Calculated properties

According to HSE06 ΔSCF on r2SCAN+rVV10 geometries, a Si atom (in H2ISi; bonded to 2 H and I, and to O of the surface) of the adsorbed product of the step O-H* + SiH2I2 → O-SiH2I* + HI on hydroxylated α-Al$_{2}$O$_{3}$(0001) (15.3 bridging OH/nm²) (θ = 0.73 nm⁻²) (remark: not checked against measurements; the product may have lower forms) has a ΔBE(Si 2p3/2) vs. Si bonded to 2 H and 2 I in SiH$_{2}$I$_{2}$(g) of -2.14 eV.
At the PBE0-D3(BJ) level, the gas-phase reaction Ru(cymene)(tmm) → Ru(cymene) + tmm (cymene: p-cymene, tmm: trimethylenemethane) (remark: not checked against measurements; a species has a lower, rearranged form) shows a ΔH$_{rxn}$ at 298 K of 472.7 kJ/mol and a Δ$_{r}$S(298 K, 1 bar) of 219 J/(mol K).
According to rev-vdW-DF2, the reaction CH3CH2OH* → CH3CHOH* + H* on Ru(0001) precovered with 1.9 (EtCp) per nm² (1.59 nm² cell) (remark: this method missed its lab check on clean surfaces' barriers) has a forward activation barrier from the adsorbed reactant of 0.99 eV, a reverse activation energy relative to the separately adsorbed products of 1.20 eV and a TS energy vs. gas-phase reactant of 0.33 eV.
At the a collision-limit estimate on ωB97M(2)//PBE0-D3(BJ) level, the gas-phase reaction AlMe2I → AlMeI + Me (remark: not checked against measurements) shows a log10 of the upper limit to the high-pressure-limit rate constant (s⁻¹) at 200 °C of -20.2, a log10 of the upper limit to the high-pressure-limit rate constant (s⁻¹) at 300 °C of -13.6 and a log10 of the upper limit to the high-pressure-limit rate constant (s⁻¹) at 400 °C of -8.9.
At the HSE06 ΔSCF on r2SCAN geometries level, the point defect V$_\text{Si}$ in sinoite (Si$_{2}$N$_{2}$O) (charge 0, atom: O with 1 Si at 1.56 Å, 2.5 Å from the defect) (remark: such values missed their lab check) shows a ΔBE(O 1s) vs. defect-free bulk of -3.82 eV.
At the rev-vdW-DF2 on r2SCAN+rVV10 geometries level, the reaction Si-CH3 + H2O → Si-OH + CH4 of one molecule with one Si-CH3 bond in low-k organosilicate glass (SiCOH) with a 2:3 CH3:Si ratio (Si$_{27}$C$_{18}$O$_{45}$H$_{54}$ supercell) (at one 1.83 Å Si–C linkage selected for a low-energy saddle point, target Si bonded to 3 O and 1 C, leaving C to 3 H and 1 Si, with Si–C–X angles of 111°, 111° and 111°) (remark: not checked against measurements; the glass is a bond-switching model) shows an energy of the pre-reaction complex relative to the gas-phase molecule and the bare glass of -0.28 eV.
According to PBE0-D3(BJ)//ωB97X-D3(BJ), gaseous SnMe3(OCH2CF3) (name: trimethyl(2,2,2-trifluoroethoxo)tin) (remark: not checked against measurements; the ion is at best metastable; a dipole-bound anion wouldn't show in this basis) has an EA_ad of 0.04 eV.
According to r2SCAN+rVV10, the reaction OH* + EtOH → OEt* + H2O (EtOH = ethanol) on SiOCH model surface of methylated a-SiO$_{2}$ (2.8 Si-CH$_{3}$/nm², 1.4 OH/nm²) (in-plane cell area 1.45 nm²) (remark: this method missed its lab check on barriers; one patch of a glass that a learned potential made; the slab may have a lower form) has an activation energy E$_{a}$ referenced to the adsorbed state of 1.24 eV and an energy of the transition state with respect to the separated reactants of 0.47 eV.
According to scalar-relativistic r2SCAN, the He–Ru pair (neutral atoms, isolated) (lowest-energy electronic solution found) has a HOMO energy at 0.3 Å of -4.78 eV, a HOMO energy at 0.35 Å of -4.75 eV, a HOMO energy at 0.4 Å of -4.42 eV, a HOMO energy at 0.45 Å of -4.19 eV, a HOMO energy at 0.5 Å of -4.03 eV and a HOMO energy at 0.6 Å of -3.83 eV.
At the r2SCAN+rVV10 level, wurtzite-type AlN with lithium substituted on 12.5% and silicon on 25% of the cation sites (zero pressure, one Al$_{30}$Si$_{12}$Li$_{6}$N$_{48}$ SQS) shows a crystallographic density of 3.197 g/cm3, an ω$_{eff}$,⊥ of the polar phonons (⊥ c) of 659 1/cm and an effective IR-active phonon frequency for E ∥ c of 608 1/cm.
According to LAK on r2SCAN geometries, an O atom (bonded to 1 In, 2 Ga and 1 Zn; 2.84 Å from the defect) at interstitial H (charge +1; as a hydroxyl; nearest metals Zn at 2.4 Å, In at 2.4 Å, Zn at 2.6 Å, Ga at 2.7 Å and Zn at 2.9 Å) in amorphous InGaZnO_x (In/Ga/Zn molar ratio 2/2/1) (remark: such values missed their lab check; a learned potential made the glass) has a C_Q (e²qQ/h) of ¹⁷O of 2.57 MHz.
At the rev-vdW-DF2 level, Ir(hfac)(CO)2 adsorbed on Ir(211) (hfac: hexafluoroacetylacetonate) (remark: some starts fell apart, so it may be short-lived) shows an Ir–O bond length in the adsorbate of 2.23 angstrom and a largest C-F bond length inside the adsorbate of 1.36 angstrom.
According to r2SCAN+rVV10//rev-vdW-DF2, SiH$_{3}$SiHSiH$_{3}$(ads) → SiH$_{3}$SiH(ads) + SiH$_{3}$(ads) on Mo$_{3}$Si(110) with Si termination (remark: not checked against measurements; an adsorbate has partly split) has an energy change of the surface reaction, each species adsorbed on its own of -0.92 eV.
According to PBEsol, the point defect P$_\text{Pt}$ in PtSi (Pnma) (remark: the crystal distorts easily, so it may depend on the cell) has a defect relaxation volume (192-site supercell) of 3.2 Å³, a separation between the defect atom and its nearest Si neighbour of 2.30 angstrom, an off-center displacement of the P defect atom of 0.51 angstrom and a Bader charge of the P defect atom of -0.90 e.
According to r2SCAN, an O atom (bonded to 1 In and 3 Zn; 2.51 Å from the defect) at an O vacancy holding two H (charge 0; as two H on metals; the missing O was bonded to 3 In and 1 Zn; nearest metals In at 2.1 Å, Zn at 2.1 Å, In at 2.2 Å, In at 2.6 Å and Zn at 2.9 Å) in amorphous indium zinc oxide with an atomic In:Zn ratio of 1:3 (remark: such values missed their lab check; a learned potential made the glass) has a C_Q (e²qQ/h) of ¹⁷O of 3.91 MHz and a η$_{Q}$ of 0.17.
According to HSE06 (partly with r2SCAN force constants) + T-matrix and Boltzmann transport, the point defect Zr$_\text{Mg}$ in rock salt MgO (defect charge +2, concentration 1e20 cm⁻³, carrier-phonon scattering not included) (remark: the same calculation in r2SCAN missed its lab check on dopants that give free carriers; the defect's scattering is probably a little low) has a κ$_{ph}$ at 300 K for a 20 nm phonon-boundary scattering length of 15.8 W/m·K, a κ$_{ph}$ at 300 K for a 100 nm phonon-boundary scattering length of 23.9 W/m·K and a κ$_{ph}$ at 300 K for a 1000 nm phonon-boundary scattering length of 31.9 W/m·K.
According to RPBE on r2SCAN+rVV10 geometries, Pd on free-standing pristine 1L 1H-MoS$_{2}$ under +4% biaxial strain (tensile) (remark: not checked against measurements; assumes that the spin changes freely) has a ΔE‡ for passage through the sheet, relative to the landing site of 3.46 eV.
According to scalar-relativistic LDA, an isolated pair of neutral V and Co atoms (lowest electronic state found, classical scattering by the repulsive part of the potential, by centre-of-mass energy) (remark: not checked against measurements) has a σ$_{MT}$(E = 100 eV) of 2.83 Å², a σ$_{MT}$(E = 300 eV) of 1.80 Å², a σ$_{MT}$(E = 1000 eV) of 0.996 Å² and a σ$_{MT}$(E = 3000 eV) of 0.518 Å².
At the RPBE + defect scattering theory level, interstitial N in Au (Fm-3m) shows a residual resistivity per atomic percent in the dilute limit of 9.77 μΩ cm per at.%.
According to RPBE + a wind-force scattering model, the jump of one host Ni atom into a neighboring Ni vacancy in Ni2Al3 (P-3m1) (4.15 Å jump with fractional vector 0.33, 0.67, 0.71) (remark: the same calculation in r2SCAN missed its lab check; its sign is often wrong in transition metals; the jump passes through an intermediate minimum) has an electron-wind parameter K = ρZ_wind for I ∥ jump vector, counted negative when the wind drives the atom along the electron flow of -282 μΩ cm.
According to rev-vdW-DF2 with HSE06 band edges, the point defect Co$_\text{W}$ in 2H-WSe$_{2}$ (P6$_{3}$/mmc) (μ$_{i}$ = μ$_{i}$(pure element) for every species) (remark: not checked against measurements) has a formation energy with the Fermi level at midgap of 2.95 eV and a defect charge state q (E$_{F}$ at midgap) of 0.00 e.
According to ωB97M-V//ωB97X-D3(BJ), the gas-phase dissociative electron attachment e⁻ + InH2Br → InH2 + Br⁻ (remark: not checked against measurements) has a reaction threshold energy from thermochemistry at 0 K of 0.39 eV.
At the r2SCAN+rVV10 level, polar orthorhombic (Pca21) ZrO2 with Al on 6.25% of the cation sites, compensating vacancies on 1.56% of the O sites and uncompensated vacancies on 3.12% of the O sites (stress-free, one quasi-random Zr30Al2O61 cell, uniform polarization reversal with oxygen crossing the cation planes, through Pbcm) shows a mean displacement of the anion sublattice relative to the cation sublattice of 0.764 angstrom and an anion effective charge Z$_{eff}$ averaged over its displacement of -2.03 e.
According to DD-PBE0, hydrogen-occupied oxygen vacancy (one H) in a-In-Ga-Zn-O, metal atomic ratio In:Ga:Zn = 4:1:1 (average over sites) (remark: a learned potential made the glass; not checked against measurements; leaves out sites that trap nothing, so probably too deep for the whole film; some of its traps are shallow in r2SCAN, and may ionise in a larger cell) has a transition level ε(+/-) measured down from the CBM of -0.65 eV and a CTL (+1/-1) depth from the CBM, including any downhill hop at each charge of -0.72 eV.